Calculated properties

Q: What does HSE06-D3(BJ) give for the band of the antisymmetric deformation of CH3 bonded to Si (6 modes per cell) at the reacting site after the step O-H* + SiMe3(NMe2) → O-SiMe3* + HNMe2 on hydroxylated (101) face of α-cristobalite SiO2 with 4.9 OH nm⁻² present as single silanols (1.6 nm² per periodic cell) (remark: not checked against measurements; the product may have lower forms)?
A: The absolute IR intensity A per cell (E-field perpendicular to the surface) is 8.0 km/mol.

Q: What does DFT (PBEsol) give for the band of the antisymmetric Ge-H stretch of GeH3 bonded to Ge (mixed with the antisymmetric Ge-H stretch of GeH3 bonded to Si; 2 modes per cell) at the reacting site after the step Ge2H6(g) → GeH3* + GeH3* (at the two atoms of one dimer (bare Si and bare Ge)) on otherwise H-terminated Si(001)-2×1 (2.4 nm² per periodic cell) (remark: not checked against measurements; the product may have lower forms)?
A: The absolute IR intensity A per cell (E-field perpendicular to the surface) is 15 km/mol.

Task: estimate the r2SCAN+rVV10 result for the band of the Si-N stretch of NH2 bonded to Si (3 modes per cell) at the reacting site before the step N-H* + Ru(EtCp)(dmpd) → N-Ru(EtCp)* + Hdmpd (dmpd = 2,4-dimethylpentadienyl) on β-Si3N4(0001) covered with NH2 (6.0 nm⁻²) and NH (6.0 nm⁻²) (1.5 nm² per periodic cell) (remark: not checked against measurements).
Answer: absolute IR intensity A per cell (E-field perpendicular to the surface) 69 km/mol

Q: What does r2SCAN+rVV10 give for the band of the O-H stretch of hydrogen-bonded OH bonded to two Hf (one mode per cell) at the reacting site after the step O-H* + SiH3(NSi2H6) → O-SiH3* + disilazane on hydroxylated m-HfO2(-111) surface (OH coverage: 2.3 nm⁻² terminal, 2.3 nm⁻² bridging) (1.3 nm² per periodic cell) (remark: not checked against measurements; the product may have lower forms)?
A: The absolute IR intensity A per cell (E-field perpendicular to the surface) is 28 km/mol.

Q: What does r2SCAN+rVV10 give for the band of the O-H stretch of hydrogen-bonded OH bonded to Mo (one mode per cell) at the reacting site after the step O-MoO2Cl* + H2O → O-MoO2(OH)* + HCl (earlier: MoO2Cl2 binds at O-H and loses Cl as HCl) on amorphous InGaZnO4 with 6.9 OH/nm² (1.2 nm² per periodic cell) (remark: not checked against measurements; one small patch, and a learned potential made the glass; the product may have lower forms)?
A: The absolute IR intensity A per cell (E-field perpendicular to the surface) is 78 km/mol.